First-principles data

formula; symmetry; system; method; remark; highest optical phonon frequency at Γ [cm^-1]
Ga4S2SeTe; Cm; +1% equibiaxial strain in (100); rVV10; without LO-TO splitting; 309